| Compound | Functional | Remark | Result |
|---|---|---|---|
| amorphous silicon-boron-nitrogen-hydrogen (16 at.% Si, 36 at.% B, 27 at.% N and 21 at.% H, density 2.786 g/cm³) | r2SCAN+rVV10 | a learned potential made the glass; the glass is under strong stress | specific heat capacity in the harmonic approximation at 500 K 1.32 J/(g K); specific heat capacity in the harmonic approximation at 600 K 1.46 J/(g K) |
| amorphous Ge35Te34S31 | r2SCAN+rVV10 | a learned potential made the glass | specific heat capacity in the harmonic approximation at 500 K 0.308 J/(g K); specific heat capacity in the harmonic approximation at 600 K 0.311 J/(g K) |
| amorphous Ge₀.₄₉Te₀.₃₂Se₀.₁₉ | r2SCAN+rVV10 | a learned potential made the glass | specific heat capacity in the harmonic approximation at 500 K 0.269 J/(g K); specific heat capacity in the harmonic approximation at 600 K 0.270 J/(g K) |
| amorphous Fe74B16Zr10 | r2SCAN | a learned potential made the glass | specific heat capacity in the harmonic approximation at 100 K 0.228 J/(g K); specific heat capacity in the harmonic approximation at 150 K 0.317 J/(g K); specific heat capacity in the harmonic approximation at 200 K 0.369 J/(g K); specific heat capacity in the harmonic approximation at 250 K 0.400 J/(g K); specific heat capacity in the harmonic approximation at 300 K 0.420 J/(g K); specific heat capacity in the harmonic approximation at 400 K 0.443 J/(g K) |
| amorphous Ta77Si23 oxide | r2SCAN+rVV10 | a learned potential made the glass | specific heat capacity in the harmonic approximation at 500 K 0.393 J/(g K); specific heat capacity in the harmonic approximation at 600 K 0.410 J/(g K) |
| amorphous Si71B29 oxide | r2SCAN+rVV10 | a learned potential made the glass; the cells have voids | specific heat capacity in the harmonic approximation at 500 K 1.02 J/(g K); specific heat capacity in the harmonic approximation at 600 K 1.10 J/(g K) |
| amorphous Al₀.₄₅Y₀.₂₄Si₀.₁₉Hf₀.₁₂O₁.₆₆ | r2SCAN+rVV10 | a learned potential made the glass | specific heat capacity in the harmonic approximation at 500 K 0.649 J/(g K); specific heat capacity in the harmonic approximation at 600 K 0.679 J/(g K) |
| amorphous Fe64Si20B16 | r2SCAN | a learned potential made the glass | specific heat capacity in the harmonic approximation at 100 K 0.240 J/(g K); specific heat capacity in the harmonic approximation at 150 K 0.350 J/(g K); specific heat capacity in the harmonic approximation at 200 K 0.419 J/(g K); specific heat capacity in the harmonic approximation at 250 K 0.463 J/(g K); specific heat capacity in the harmonic approximation at 300 K 0.492 J/(g K); specific heat capacity in the harmonic approximation at 400 K 0.526 J/(g K) |
| amorphous C-Si (15 at.% Si, balance C, density 2.106 g/cm³) | r2SCAN+rVV10 | a learned potential made the glass | specific heat capacity in the harmonic approximation at 500 K 1.17 J/(g K); specific heat capacity in the harmonic approximation at 600 K 1.29 J/(g K) |
| amorphous Ta38Ga37Ti25 oxide | r2SCAN+rVV10 | a learned potential made the glass | specific heat capacity in the harmonic approximation at 100 K 0.164 J/(g K); specific heat capacity in the harmonic approximation at 150 K 0.246 J/(g K); specific heat capacity in the harmonic approximation at 200 K 0.310 J/(g K); specific heat capacity in the harmonic approximation at 250 K 0.359 J/(g K); specific heat capacity in the harmonic approximation at 300 K 0.396 J/(g K); specific heat capacity in the harmonic approximation at 400 K 0.445 J/(g K) |
| amorphous Fe₀.₄₈Y₀.₁₉Co₀.₁₇Ga₀.₁₆ | r2SCAN | a learned potential made the glass | specific heat capacity in the harmonic approximation at 500 K 0.376 J/(g K); specific heat capacity in the harmonic approximation at 600 K 0.378 J/(g K) |
| amorphous Ge₀.₃₈As₀.₃₁Se₀.₃₁ | r2SCAN+rVV10 | a learned potential made the glass | specific heat capacity in the harmonic approximation at 100 K 0.221 J/(g K); specific heat capacity in the harmonic approximation at 150 K 0.270 J/(g K); specific heat capacity in the harmonic approximation at 200 K 0.293 J/(g K); specific heat capacity in the harmonic approximation at 250 K 0.306 J/(g K); specific heat capacity in the harmonic approximation at 300 K 0.313 J/(g K); specific heat capacity in the harmonic approximation at 400 K 0.321 J/(g K) |